DFT results

crystal; space group; system; method; remark; result
Ta₃NbMo₄; Im-3m; -; DFT-r2SCAN; -; "density 12.72 g/cm^3; mean nearest-neighbour (NN) spacing 2.785 Å; unit-cell edge length a 6.432 Å; mean nearest-neighbour (NN) distance of molybdenum for a coordination number of 8 2.785 Å; mean nearest-neighbour (NN) distance of niobium for a coordination number of 8 2.785 Å"
Zn₄Se₂STe; I-42m; -; DFT-r2SCAN; -; electron band mass 0.14 m₀
Sc₄VRu₅; P4/mmm; neutral scandium-on-ruthenium antisite defect (site 2 of 3), 40-atom simulation cell; DFT-r2SCAN; -; largest atomic shift in the host crystal 0.117 Å
Nb₂RhS₆; -; neutral sulfur-site vacancy (site 1 of 3) in a sheet, 45-atom cell, μ_i = μ_i(pure element); DFT (LDA); doubtful: it includes the strain energy of another functional's geometry; formation energy 2.26 eV